- CoSi [P21/c]: r²SCAN opaque-surface solar absorptance α_sol 50 %, T_vis of a 10 nm film 24 %, hyperbolic window width 0.00 eV, mean imaginary part of the interband dielectric function from 800 to 2500 nm 24
- SrFeZnGa2 [P4/mmm]: r²SCAN opaque-surface solar absorptance α_sol 49 %, T_vis of a 10 nm film 20 %, hyperbolic window width 0.00 eV, mean imaginary part of the interband dielectric function from 800 to 2500 nm 19
- YPdBi [P63mc]: r²SCAN opaque-surface solar absorptance α_sol 54 %, T_vis of a 10 nm film 22 %, hyperbolic window width 0.00 eV, mean imaginary part of the interband dielectric function from 800 to 2500 nm 15
- LaCuH4 [P21/m]: r²SCAN opaque-surface solar absorptance α_sol 62 %, T_vis of a 10 nm film 42 %, hyperbolic window width 0.00 eV, mean imaginary part of the interband dielectric function from 800 to 2500 nm 9.5
- LuAsSe [Pnma]: r²SCAN opaque-surface solar absorptance α_sol 53 %, T_vis of a 10 nm film 39 %, hyperbolic window width 0.00 eV, mean imaginary part of the interband dielectric function from 800 to 2500 nm 25
- Hf2Ir3Al9 [Cmcm]: r²SCAN opaque-surface solar absorptance α_sol 48 %, T_vis of a 10 nm film 17 %, hyperbolic window width 0.00 eV, mean imaginary part of the interband dielectric function from 800 to 2500 nm 18
- La2PdPtSb2 [P3m1]: r²SCAN+rVV10 opaque-surface solar absorptance α_sol 51 %, T_vis of a 10 nm film 31 %, hyperbolic window width 0.00 eV, mean imaginary part of the interband dielectric function from 800 to 2500 nm 13
- ordered Sn0.5Ge0.5S [Pmm2]: r²SCAN opaque-surface solar absorptance α_sol 53 %, T_vis of a 10 nm film 19 %, hyperbolic window width 0.00 eV, mean imaginary part of the interband dielectric function from 800 to 2500 nm 7.9
- MgFeP [P4/nmm]: r²SCAN opaque-surface solar absorptance α_sol 58 %, T_vis of a 10 nm film 28 %, hyperbolic window width 0.00 eV, mean imaginary part of the interband dielectric function from 800 to 2500 nm 7.6
- BaMn2Sn2 [I4/mmm]: r²SCAN opaque-surface solar absorptance α_sol 53 %, T_vis of a 10 nm film 26 %, hyperbolic window width 0.00 eV, mean imaginary part of the interband dielectric function from 800 to 2500 nm 14
- FrGaGe [P-6m2]: r²SCAN opaque-surface solar absorptance α_sol 63 %, T_vis of a 10 nm film 49 %, hyperbolic window width 0.00 eV, mean imaginary part of the interband dielectric function from 800 to 2500 nm 15
- SrRu2Ge2 [Fddd]: r²SCAN opaque-surface solar absorptance α_sol 53 %, T_vis of a 10 nm film 31 %, hyperbolic window width 0.00 eV, mean imaginary part of the interband dielectric function from 800 to 2500 nm 23
- Ta2S8I [I422]: r²SCAN+rVV10 opaque-surface solar absorptance α_sol 68 %, T_vis of a 10 nm film 53 %, hyperbolic window width 0.83 eV, mean imaginary part of the interband dielectric function from 800 to 2500 nm 1.8
- Zr2IrGa2 [P4/mnc]: r²SCAN opaque-surface solar absorptance α_sol 47 %, T_vis of a 10 nm film 21 %, hyperbolic window width 0.00 eV, mean imaginary part of the interband dielectric function from 800 to 2500 nm 27
- CsTaNiS3 [P21/m]: r²SCAN opaque-surface solar absorptance α_sol 72 %, T_vis of a 10 nm film 55 %, hyperbolic window width 0.26 eV, mean imaginary part of the interband dielectric function from 800 to 2500 nm 4.2
- Li2PuN2 [P-3m1]: r²SCAN opaque-surface solar absorptance α_sol 73 %, T_vis of a 10 nm film 67 %, mean imaginary part of the interband dielectric function from 800 to 2500 nm 7.4
- RbCd4As2P [R-3m]: r²SCAN+rVV10 opaque-surface solar absorptance α_sol 65 %, T_vis of a 10 nm film 50 %, hyperbolic window width 0.00 eV, mean imaginary part of the interband dielectric function from 800 to 2500 nm 2.7
- RbCuBr3 [I4/mmm]: r²SCAN+U+rVV10 opaque-surface solar absorptance α_sol 68 %, T_vis of a 10 nm film 80 %, hyperbolic window width 0.20 eV, mean imaginary part of the interband dielectric function from 800 to 2500 nm 12
- LaRhS [P-6m2]: r²SCAN opaque-surface solar absorptance α_sol 56 %, T_vis of a 10 nm film 30 %, hyperbolic window width 0.00 eV, mean imaginary part of the interband dielectric function from 800 to 2500 nm 8.1
- Eu4Bi2O [I4/mmm]: r²SCAN+rVV10 opaque-surface solar absorptance α_sol 67 %, T_vis of a 10 nm film 48 %, hyperbolic window width 0.00 eV, mean imaginary part of the interband dielectric function from 800 to 2500 nm 10
- FeGeP6 [C2/m]: r²SCAN opaque-surface solar absorptance α_sol 55 %, T_vis of a 10 nm film 25 %, hyperbolic window width 0.00 eV, mean imaginary part of the interband dielectric function from 800 to 2500 nm 6.8
- ScRuSb [Pnma]: r²SCAN opaque-surface solar absorptance α_sol 50 %, T_vis of a 10 nm film 25 %, hyperbolic window width 0.00 eV, mean imaginary part of the interband dielectric function from 800 to 2500 nm 26
- K2Zn2BiAs [P-6m2]: r²SCAN+rVV10 opaque-surface solar absorptance α_sol 69 %, T_vis of a 10 nm film 43 %, hyperbolic window width 0.00 eV, mean imaginary part of the interband dielectric function from 800 to 2500 nm 3.7
- FrAu [Cmcm]: r²SCAN opaque-surface solar absorptance α_sol 71 %, T_vis of a 10 nm film 52 %, hyperbolic window width 0.00 eV, mean imaginary part of the interband dielectric function from 800 to 2500 nm 4.6